Simulation summary

* InAl5 (Pmmm), on the lattice of AgAl5: PET-OMat-S (machine-learned potential) lowest ω_opt(Γ) (< 0 if imaginary) 64.51 cm⁻¹
* Al2Co (Fm-3m, cubic), at the lattice parameters of PtAl2: DFT-PBEsol lowest ω_opt(Γ) (< 0 if imaginary) 199.5 cm⁻¹
* CuMn2As2O8 (P-1), on the lattice of CuZn2As2O8: DFT-PBEsol lowest ω_opt(Γ) (< 0 if imaginary) 87.62 cm⁻¹
* FeNi2Te4 (C2/m, monoclinic), +1% (001) biaxial strain: DFT (r2SCAN) lowest ω_opt(Γ) (< 0 if imaginary) 56.33 cm⁻¹